{"compound": "amorphous indium gallium zinc oxide with an atomic ratio of In:Ga:Zn = 3:1:1", "system": "O atom (neighbours Zn at 1.98 Å (which has 5 O), Zn at 2.12 Å (4 O), In at 2.14 Å (6 O), In at 2.23 Å (5 O); 3.48 Å from the defect) at an O vacancy holding one H (charge +1; as H on metal; the missing O was bonded to 2 In and 1 Zn; nearest metals In at 1.8 Å, Zn at 1.9 Å, In at 2.1 Å, In at 3.3 Å and Zn at 3.4 Å)", "method": "HSE06 ΔSCF on r²SCAN geometries", "remark": "not checked against measurements; a learned potential made the glass; includes a lasting rearrangement of the glass; without the cell's charged background, about 0.2 eV higher per unit of positive charge", "ΔBE(O 1s) relative to the O mean in the defect-free film [eV]": -0.01}
{"compound": "amorphous indium gallium zinc oxide with an atomic ratio of In:Ga:Zn = 1:4:1", "system": "O atom (neighbours Ga at 1.84 Å (which has 5 O), Ga at 2.09 Å (6 O), In at 2.20 Å (5 O), Ga at 2.25 Å (4 O); 2.43 Å from the defect) at an O vacancy (charge 0; the missing O was bonded to 3 Ga; nearest metals Ga at 1.5 Å, Ga at 1.7 Å, Ga at 2.3 Å, Ga at 3.1 Å and Zn at 3.1 Å)", "method": "LAK ΔSCF on r²SCAN geometries", "remark": "not checked against measurements; a learned potential made the glass", "ΔBE(O 1s) relative to the O mean in the defect-free film [eV]": -0.32}
{"compound": "am-Al2O3 with a surface OH concentration of 7.2 per nm²", "system": "O atom (bonded to S, and to Al of the surface) of intact adsorbed MeSO3H, areal coverage of 0.90 per square nanometer", "method": "r²SCAN ΔSCF on r²SCAN+rVV10 geometries", "remark": "not checked against measurements; one small patch, and a learned potential made the glass; the surface is metastable, as it has a lower form; at best metastable, as a reacted form is lower", "ΔE_B(O 1s) vs. S-bound O in CH3SO3H(g) [eV]": -0.25, "initial-state part of the O 1s shift (relative to O bonded to S in gaseous MeSO3H) [eV]": 0.84, "final-state (screening) part of the O 1s shift (relative to O bonded to S in gaseous MeSO3H) [eV]": -1.09}
{"compound": "film of HfO2 on SiO2-covered Si(001)", "system": "O atom (bonded to 2 Si at 1.59 to 1.67 Å with an angle of 139°; 3.5 Å from the defect's centre; 0.8 Å into the amorphous SiO2 from the Si/SiO2 interface at the channel's lower face) at a Si dangling bond (backed by three Si) (charge -1; 0.4 Å into the Si from the Si/SiO2 interface at the channel's lower face) in a stack", "method": "HSE06 ΔSCF", "remark": "atoms' shifts narrowly missed their lab check; one small model of the interface", "O 1s core-level shift relative to the mean binding energy inside the defect-free amorphous SiO2 on the channel's upper face [eV]": -1.24}
{"compound": "amorphous In2O3", "system": "O atom (of a hydroxyl; neighbours In at 2.27 Å (which has 6 O), In at 2.33 Å (6 O); H at 0.978 Å; 0.98 Å from the defect) at interstitial H (charge +1; as a hydroxyl; nearest metals In at 2.6 Å, In at 2.8 Å, In at 2.9 Å, In at 3.2 Å and In at 3.3 Å)", "method": "LAK ΔSCF on r²SCAN geometries", "remark": "a learned potential made the glass; without the cell's charged background, about 0.2 eV higher per unit of positive charge", "ΔBE(O 1s) relative to the O mean in the defect-free film [eV]": 1.67}
{"compound": "amorphous indium gallium zinc oxide with an atomic ratio of In:Ga:Zn = 3:1:2", "system": "O atom (neighbours Zn at 1.91 Å (which has 4 O), Zn at 1.92 Å (4 O), In at 2.07 Å (5 O)), no defects, quench #5", "method": "r²SCAN ΔSCF", "remark": "not checked against measurements; a learned potential made the glass", "ΔBE(O 1s) relative to the O mean in the defect-free film [eV]": -0.36}
{"compound": "α-cristobalite SiO2(101) with 4.9 single silanols per nm²", "system": "O atom (bonded to C and Al) of intact adsorbed Al(OiPr)3, coverage 0.61 per nm²", "method": "HSE06 ΔSCF on r²SCAN+rVV10 geometries", "remark": "not checked against measurements", "core-level O 1s binding-energy shift (relative to O bonded to C and Al in gaseous Al(OiPr)3) [eV]": -0.66}
{"compound": "clean Pd(111) surface", "system": "O atom (in ClMoO2; bonded to Mo) of the adsorbed product of the step MoO2Cl2 → MoO2Cl* + Cl*, areal coverage of 0.95 per square nanometer", "method": "RPBE ΔSCF on r²SCAN+rVV10 geometries", "remark": "not checked against measurements; the product may have lower forms", "O 1s binding energy shift relative to O bonded to Mo in gas-phase MoO2Cl2 (work function of the adsorbate-free surface added) [eV]": -3.62}
{"compound": "amorphous In-Zn oxide (In:Zn = 2:1)", "system": "O atom (of a hydroxyl; neighbours Zn at 2.08 Å (which has 5 O), In at 2.24 Å (5 O), Zn at 2.26 Å (5 O); H at 0.980 Å; 0.98 Å from the defect) at interstitial H (charge -1; as a hydroxyl; nearest metals Zn at 2.5 Å, Zn at 2.6 Å, In at 2.6 Å, In at 2.6 Å and In at 2.8 Å)", "method": "LAK ΔSCF on r²SCAN geometries", "remark": "a learned potential made the glass; it may ionize in a larger cell; metals trap two of the electrons, and in HSE06 such forms are almost never as stable as charge +1; includes a lasting rearrangement of the glass; without the cell's charged background, about 0.2 eV higher per unit of positive charge", "ΔBE(O 1s) relative to the O mean in the defect-free film [eV]": 1.24}
{"compound": "amorphous indium gallium zinc oxide with an atomic ratio of In:Ga:Zn = 2:1:1", "system": "O atom (neighbours Ga at 1.85 Å (which has 4 O), Ga at 1.97 Å (5 O), In at 2.13 Å (6 O); 2.36 Å from the defect) at an O vacancy holding one H (charge +1; as H on metal; the missing O was bonded to 2 Ga and 1 Zn; nearest metals Ga at 1.9 Å, Zn at 1.9 Å, Ga at 2.4 Å, Ga at 2.4 Å and Ga at 3.4 Å)", "method": "LAK ΔSCF on r²SCAN geometries", "remark": "not checked against measurements; a learned potential made the glass; without the cell's charged background, about 0.2 eV higher per unit of positive charge", "ΔBE(O 1s) relative to the O mean in the defect-free film [eV]": 0.34}
{"compound": "a-SiO2 between two W(110) contacts (1.8 extra O/nm²)", "system": "O atom (bonded to 2 Si at 1.60 to 1.61 Å with an angle of 146°; 5.0 Å into the amorphous SiO2 from the electrode's outer plane) in a stack", "method": "r²SCAN ΔSCF", "remark": "atoms' shifts narrowly missed their lab check; one small model of the interface; the stack has a lower, rebuilt form; the shift's zero is unsure by a few tenths of an eV", "ΔBE(O 1s) vs. the mean in amorphous SiO2 at 3–5.5 Å from the metal [eV]": 0.28}
{"compound": "amorphous indium gallium zinc oxide with an atomic ratio of In:Ga:Zn = 4:1:1", "system": "O atom (of a hydroxyl; neighbours In at 2.06 Å (which has 5 O), In at 2.12 Å (6 O); H at 0.974 Å; 0.97 Å from the defect) at interstitial H (charge -1; as a hydroxyl; nearest metals Zn at 2.2 Å, In at 2.4 Å, In at 2.6 Å, Ga at 2.7 Å and Zn at 3.2 Å)", "method": "r²SCAN ΔSCF", "remark": "a learned potential made the glass; the structure isn't a minimum in HSE06; metals trap two of the electrons, and in HSE06 such forms are almost never as stable as charge +1; includes a lasting rearrangement of the glass; without the cell's charged background, about 0.2 eV higher per unit of positive charge", "ΔBE(O 1s) relative to the O mean in the defect-free film [eV]": 1.31}